Simulation summary

trigonal SiO2 (space group P3_121, trigonal), cleavage along the (01-12) plane, α-quartz-type, split at a 0.23 Å interlayer spacing, exposing O on one half and Si on the other; DFT (r2SCAN) (remark: the indices depend on the axes' setting, which may be turned 180° about c from the usual one); cohesive stress at a rigid separation of 0.15 Å 29.1 GPa; cohesive stress at a rigid separation of 0.3 Å 44.8 GPa; cohesive stress at a rigid separation of 0.45 Å 51.8 GPa; cohesive stress at a rigid separation of 0.6 Å 53.5 GPa; cohesive stress at a rigid separation of 0.8 Å 50.8 GPa; cohesive stress at a rigid separation of 1.05 Å 43.2 GPa
cubic HfC (space group Fm-3m, cubic), cleavage along the (111) plane, complementary Hf- and C-terminated surfaces, initial interplanar distance 1.34 Å at the cleavage plane; DFT (r2SCAN) (remark: r2SCAN probably overstates the clean faces' magnetism); cohesive stress at a rigid separation of 1.05 Å 64.4 GPa; cohesive stress at a rigid separation of 1.4 Å 51.6 GPa; cohesive stress at a rigid separation of 1.9 Å 29.2 GPa; cohesive stress at a rigid separation of 2.6 Å 7.87 GPa; cohesive stress at a rigid separation of 3.6 Å 1.97 GPa
TiSi2 (space group P6222), cleavage on the (01-12) plane, C40 structure, cut between atomic planes 0.44 Å apart, with 1 Si per cell outermost on one side and 2 Si per cell on the other; DFT (r2SCAN) (remark: r2SCAN probably overstates the clean faces' magnetism); cohesive stress at a rigid separation of 0.15 Å 16.0 GPa; cohesive stress at a rigid separation of 0.3 Å 25.5 GPa; cohesive stress at a rigid separation of 0.45 Å 30.0 GPa; cohesive stress at a rigid separation of 0.6 Å 31.1 GPa; cohesive stress at a rigid separation of 0.8 Å 29.3 GPa; cohesive stress at a rigid separation of 1.05 Å 24.5 GPa
cubic Rh (space group Fm-3m, cubic), (111) cleavage through a layer of substitutional Ta on Rh sites, Ta areal density 4.0 nm⁻², i.e. 1 per 4 in-plane primitive cells, uncharged cell, interlayer spacing 2.19 Å at the cut; DFT (r2SCAN) (remark: r2SCAN probably overstates the clean faces' magnetism); cohesive stress at a rigid separation of 0.25 Å 30.3 GPa; cohesive stress at a rigid separation of 0.45 Å 36.1 GPa; cohesive stress at a rigid separation of 0.49 Å 36.2 GPa; cohesive stress at a rigid separation of 0.65 Å 34.6 GPa; cohesive stress at a rigid separation of 0.9 Å 29.0 GPa; cohesive stress at a rigid separation of 1.4 Å 16.7 GPa